rev-vdW-DF2 predicts that tetragonal Au1 Nb1 [P4/nmm, #129] has a formation energy from the elements of -0.1 eV atom⁻¹.

AK13 gives monoclinic O6 S1 Sb2 [C2/c, #15] a CBM effective mass of 1.62 m_e.

PBEsol+D3(BJ) gives monoclinic Al2 As5 B2 In1 [Cm, #8] (remark: doubtful: the gap is so narrow that the bands may be inverted) a CBM effective mass of 0.29 m_e.

PBEsol+DMFT gives tetragonal Pt1 Rh2 Ru1 [I-4m2, #119] a computed band gap of 0.0 eV.

r2SCAN+rVV10 gives monoclinic Br1 F4 Ge4 I3 [Cm, #8] an atomic volume of 25 A^3/atom.

PET-OMAD-S (machine-learned potential) predicts that orthorhombic Al1 Na1 S1 Te1 [I2_12_12_1, #24] has a Voigt–Reuss–Hill shear modulus of 12.72 GPa, a VRH Young's modulus of 32.80 GPa, a max. Γ phonon freq. (computed cell) of 427.0 cm-1, a Hill-averaged Poisson ratio of 0.290, a longitudinal sound speed in the polycrystalline material of 3.641 km/s and a transverse acoustic velocity v_T in polycrystalline form of 1.981 km/s.

GGA-PBEsol gives orthorhombic C1 N1 V1 Zr3 [Imm2, #44] (using the Ti3VCN cell parameters) (remark: without LO-TO splitting) an ω_max(Γ) of 873 cm-1.

PET-MAD-S 1.6+D3(BJ) (machine-learned potential) gives monoclinic F6 K2 Pb1 Sn1 [Pm, #6] an atomic volume of 20 A^3/atom.

GGA-PBEsol predicts that tetragonal Hf1 Mg1 Pd1 Zr1 [P4mm, #99] (remark: without LO-TO splitting) has an ω_max(Γ) of 264 cm-1.

PET-OMAD-S (machine-learned potential) predicts that tetragonal Pd1 Pt3 [I4/mmm, #139] ((001) in-plane biaxial strain of +1.5%) has a strain energy per atom of 3.089 meV atom⁻¹ and an average in-plane stress (tensile positive) of 2.159 GPa.

PET-OMat-S+D3(BJ) (machine-learned potential) gives orthorhombic N3 P3 Rb2 [Fmmm, #69] (remark: doubtful: it relaxed to a cell whose proportions differ from the given one's by over 8%) a formation energy from the elements of 0.0 eV atom⁻¹.

HSEsol gives orthorhombic Pt1 Rh1 V1 W1 [Pmmm, #47] (sheared by +3% between the [100] and [001] axes) a density of states within about 0.2 eV of the Fermi energy of 0.381 states/eV per atom, a Fermi velocity averaged over the Fermi surface of 7.466 10⁵ m/s, a strain energy per atom of 7.672 meV atom⁻¹ and a shear stress of 5.937 GPa.